Within r2SCAN+rVV10, RbTl2PuCl8 (P2/m, no. 10) is found to have a net magnetization of 0.00 μB/atom. Within DFT-r2SCAN, CaCuF6 (P-1, no. 2) is found to have a net magnetization of 0.00 μB/atom. Ba4Rh3ZrO12 (R-3m, no. 166) was studied in DFT-r2SCAN, where its net magnetization equals 0.00 μB/atom. Within DFT-r2SCAN, Sr2ZnUS5 (Cmc2_1, no. 36) is found to have a net magnetization of 0.00 μB/atom. FeCo7 (Pmmm, no. 47) was studied in DFT-r2SCAN, where its net magnetization equals 1.95 μB/atom. Within DFT-r2SCAN, Ti2Rh (Cmcm) is found to have a net magnetization of 0.09 μB/atom. Within r2SCAN+rVV10, Y5Ga2Sb2 (Cmce, no. 64) is found to have a net magnetization of 0.11 μB/atom. Within DFT-r2SCAN, La9In2Al (P4/mmm, no. 123) is found to have a net magnetization of 0.16 μB/atom. Within DFT-r2SCAN, Hf3ZrZn8 (P3m1, no. 156) is found to have a net magnetization of 0.35 μB/atom. Zr2MoB6 (P6/mmm) was studied in DFT-r2SCAN, where its net magnetization equals 0.07 μB/atom. Within DFT-r2SCAN, Mn2RuGe (F-43m, no. 216) is found to have a net magnetization of 0.00 μB/atom. Within DFT-r2SCAN, BaCu4TiO(PO4)4 (P4212) is found to have a net magnetization of 0.00 μB/atom. V6Mo3Mn (P2_1/m, no. 11) was studied in DFT-r2SCAN, where its net magnetization equals 0.00 μB/atom. Within r2SCAN+U, Li4Mn3Fe3Sb2O16 (P1, no. 1) is found to have a net magnetization of 0.11 μB/atom. Ag5(BF4)2F4 (P-1, no. 2) was studied in DFT-r2SCAN, where its net magnetization equals 0.00 μB/atom. Within r2SCAN+rVV10, Tl4La3CeS8 (R-3m, no. 166) is found to have a net magnetization of 0.06 μB/atom. Within DFT-r2SCAN, Zr5PtGa2 (I4/mcm, no. 140) is found to have a net magnetization of 0.00 μB/atom. Within DFT-r2SCAN, Co6Zn5Ge (P2/m) is found to have a net magnetization of 0.76 μB/atom. LiCaNp2O8 (C2/m, no. 12) was studied in DFT-r2SCAN, where its net magnetization equals 0.08 μB/atom. Cu3CdCl8 (C2/m) was studied in r2SCAN+U+rVV10, where its net magnetization equals 0.00 μB/atom. Within DFT-r2SCAN, La3Ag4Zn4 (Immm, no. 71) is found to have a net magnetization of 0.04 μB/atom. Ba2NiGa (R3m, no. 160) was studied in r2SCAN+rVV10, where its net magnetization equals 0.00 μB/atom. Y6CoIr (Pmc2_1, no. 26) was studied in DFT-r2SCAN, where its net magnetization equals 0.00 μB/atom. Sc3AgC (Imma, no. 74) was studied in DFT-r2SCAN, where its net magnetization equals 0.00 μB/atom. Within DFT-r2SCAN, Y6In2Ga (P-62m, no. 189) is found to have a net magnetization of 0.47 μB/atom. FeCo2PdN (P4/mmm, no. 123) was studied in DFT-r2SCAN, where its net magnetization equals 1.33 μB/atom. Within r2SCAN+U, MnIn2PaO6 (R3, no. 146) is found to have a net magnetization of 0.59 μB/atom. Li5RuO6 (C2/m, no. 12) was studied in DFT-r2SCAN, where its net magnetization equals 0.08 μB/atom. Within r2SCAN+U, KMn(CO3)F (P-6c2) is found to have a net magnetization of 0.00 μB/atom. Within r2SCAN+U, MoO(PO4) (Cc) is found to have a net magnetization of 0.00 μB/atom. Within DFT-r2SCAN, Fe5Pt (Cmmm, no. 65) is found to have a net magnetization of 2.46 μB/atom. MnRhSb6 (C2/m, no. 12) was studied in r2SCAN+rVV10, where its net magnetization equals 0.00 μB/atom.